{"formula": "wurtzite InN", "sg": "P63mc", "case": "Zr on In's site, charge +1, no free-carrier scattering, 1e20 defects/cm³, averaged over directions", "xc": "r2SCAN + T-matrix and Boltzmann transport", "remark": "this method missed its lab check on dopants that give free carriers", "κ_L (300 K, defect mass perturbation only) [W/(m·K)]": 105}
{"formula": "cubic BAs", "sg": "F-43m", "case": "S on As's site, neutral, 1 unpaired electron", "xc": "r2SCAN + T-matrix and Boltzmann transport", "remark": "this method missed its lab check; leaves out scattering by the defect's spin or reorientation", "phonon thermal conductivity at 300 K and a defect density of 1 × 10¹⁷ cm⁻³ [W/(m·K)]": 1430, "phonon heat conductivity for 1 × 10¹⁸ defects per cubic centimetre at 300 K [W/(m·K)]": 1270, "300 K lattice thermal conductivity at a defect density of 1E19 cm-3 [W/(m·K)]": 636, "k_ph (300 K, defect conc. 1e20 cm⁻³) [W/(m·K)]": 170, "lattice part of the thermal conductivity at 300 K with 1 × 10²¹ defects per cm³ [W/(m·K)]": 56.3}
{"formula": "4H-SiC", "sg": "P63mc", "case": "Pd on Si's site, 4H polytype, hexagonal (h) Si site, charge +2, no free-carrier scattering, 1e20 defects/cm³, averaged over directions", "xc": "PBEsol (partly with r2SCAN force constants) + T-matrix and Boltzmann transport", "remark": "the same calculation in r2SCAN missed its lab check on dopants that give free carriers; the defect's scattering is probably a little low; from a small supercell, whose images affect the defect strongly", "lattice thermal conductivity κ_L at 300 K for a boundary mean free path of 20 nm [W/(m·K)]": 24.1, "lattice thermal conductivity κ_L at 300 K for a boundary mean free path of 100 nm [W/(m·K)]": 50.0, "lattice thermal conductivity κ_L at 300 K for a boundary mean free path of 1000 nm [W/(m·K)]": 80.6}
{"formula": "beta-Si3N4", "case": "substitutional Rh impurity at the Si site (Rh_Si), defects of charge +1 at 1×10²⁰ cm⁻³, no scattering by free electrons or holes, mean over crystal directions", "xc": "HSE06 (partly with r2SCAN force constants) + T-matrix and Boltzmann transport", "remark": "the same calculation in r2SCAN missed its lab check on dopants that give free carriers; may not be converged in the phonon mesh; this method makes the pure crystal's conductivity far too high", "κ_L (300 K, defect mass perturbation only) [W/(m·K)]": 94.4}
{"formula": "monoclinic HfO2", "case": "substitutional Er impurity at the Hf site (Er_Hf), defects of charge -1 at 1×10²⁰ cm⁻³, no scattering by free electrons or holes, mean over crystal directions", "xc": "r2SCAN + T-matrix and Boltzmann transport", "remark": "this method missed its lab check on dopants that give free carriers; the host's anharmonic force constants fit less well than usual", "κ_L (300 K, defect mass perturbation only) [W/(m·K)]": 13.0}
{"formula": "rhombohedral GaInZnO4", "sg": "R3m", "case": "substitutional B impurity at the In site (B_In), ordered host, q = 0, B relaxes off-site to an interstitial-like position next to a vacancy, n_def = 1 × 10²⁰ cm⁻³", "xc": "r2SCAN + T-matrix and Boltzmann transport", "remark": "this method missed its lab check; the real, disordered material conducts heat much less well", "lattice thermal conductivity along the c axis at 300 K [W/(m·K)]": 13.5}
{"formula": "zinc-blende ZnSe", "sg": "F-43m", "case": "As on Zn's site, charge +1, no free-carrier scattering", "xc": "HSE06 (partly with r2SCAN force constants) + T-matrix and Boltzmann transport", "remark": "the same calculation in r2SCAN missed its lab check on dopants that give free carriers; the defect's scattering is probably a little low; from a small supercell, whose images affect the defect strongly", "phonon thermal conductivity at 300 K and a defect density of 1 × 10¹⁷ cm⁻³ [W/(m·K)]": 17.5, "phonon heat conductivity for 1 × 10¹⁸ defects per cubic centimetre at 300 K [W/(m·K)]": 17.3, "300 K lattice thermal conductivity at a defect density of 1E19 cm-3 [W/(m·K)]": 15.5, "k_ph (300 K, defect conc. 1e20 cm⁻³) [W/(m·K)]": 9.95, "lattice part of the thermal conductivity at 300 K with 1 × 10²¹ defects per cm³ [W/(m·K)]": 4.05}
{"formula": "β-Ga2O3", "case": "Zn interstitial defect (Zn_i), charge state +2, free-carrier scattering neglected, defect concentration 1×10²⁰ cm⁻³, lattice parameters b < c < a", "xc": "r2SCAN + T-matrix and Boltzmann transport", "remark": "this method missed its lab check on dopants that give free carriers; the defect's scattering is probably a little low", "lattice contribution to the thermal conductivity parallel to a at 300 K [W/(m·K)]": 10.4, "b-axis lattice thermal conductivity κ_lat at 300 K [W/(m·K)]": 15.7, "κ_lat normal to the ab plane at 300 K [W/(m·K)]": 13.6}
{"formula": "GaN", "case": "Ta interstitial defect (Ta_i), defects of charge +3 at 1×10²⁰ cm⁻³, no scattering by free electrons or holes, mean over crystal directions", "xc": "HSE06 (partly with r2SCAN force constants) + T-matrix and Boltzmann transport", "remark": "the same calculation in r2SCAN missed its lab check on dopants that give free carriers; the defect's scattering is probably a little low; rough, as a distortion around the defect is nearly unstable", "lattice thermal conductivity at 300 K with defect scattering from force-constant changes only (defect mass neglected) [W/(m·K)]": 47.3}
{"formula": "cubic diamond (C)", "case": "Ca at a substitutional site (Ca_C), neutral, defect concentration 1 × 10²⁰ cm⁻³", "xc": "PBEsol (partly with r2SCAN force constants) + T-matrix and Boltzmann transport", "remark": "the same calculation in r2SCAN missed its lab check; rough, as its electronic state depends on the k-points; the force constants are rough; sensitive to a small gap between the defect's levels", "κ_L (300 K, defect mass perturbation only) [W/(m·K)]": 821, "lattice thermal conductivity κ_L at 300 K including only the force-constant perturbation of the defect [W/(m·K)]": 562}
{"formula": "MgO", "case": "Fe interstitial defect (Fe_i), charge state +3, 5 unpaired electrons, free-carrier scattering neglected", "xc": "HSE06 (partly with r2SCAN force constants) + T-matrix and Boltzmann transport", "remark": "the same calculation in r2SCAN missed its lab check on dopants that give free carriers; the defect's scattering is probably a little low; leaves out scattering by the defect's spin or reorientation", "phonon thermal conductivity at 300 K and a defect density of 1 × 10¹⁷ cm⁻³ [W/(m·K)]": 54.8, "phonon heat conductivity for 1 × 10¹⁸ defects per cubic centimetre at 300 K [W/(m·K)]": 54.0, "300 K lattice thermal conductivity at a defect density of 1E19 cm-3 [W/(m·K)]": 48.4, "k_ph (300 K, defect conc. 1e20 cm⁻³) [W/(m·K)]": 29.5, "lattice part of the thermal conductivity at 300 K with 1 × 10²¹ defects per cm³ [W/(m·K)]": 11.3}
{"formula": "zinc-blende BP", "sg": "F-43m", "case": "Mo on B's site, neutral, 1 unpaired electron", "xc": "r2SCAN + T-matrix and Boltzmann transport", "remark": "this method missed its lab check; leaves out scattering by the defect's spin or reorientation; rough, as its electronic state depends on the k-points", "phonon thermal conductivity at 300 K and a defect density of 1 × 10¹⁷ cm⁻³ [W/(m·K)]": 465, "phonon heat conductivity for 1 × 10¹⁸ defects per cubic centimetre at 300 K [W/(m·K)]": 425, "300 K lattice thermal conductivity at a defect density of 1E19 cm-3 [W/(m·K)]": 304, "k_ph (300 K, defect conc. 1e20 cm⁻³) [W/(m·K)]": 129}